Q: What does a photodiode's simulation (drift-diffusion, with HSE06's gap and AMSET on r²SCAN's bands) give for Pd3P2Se6S2 (P-3m1, no. 164)?
A: The bandwidth-efficiency product is 0.00 GHz and the photodiode quantum efficiency (QE) at 630 nm is 0.00 %.